Computed values

crystal & case & method & remark & initial-state contribution to the Au 4f core-level shift relative to substitutional Au on the Zr site in charge state -3 [eV] \\
\hline
baddeleyite (ZrO$_2$) & Au substituting for Zr, charge +1, atom: Au with 6 O at 1.97 to 2.10 Å, part of the defect & r²SCAN ΔSCF & such values missed their lab check, which had only other elements; the frozen core may make Au's shifts too large & 5.88 \\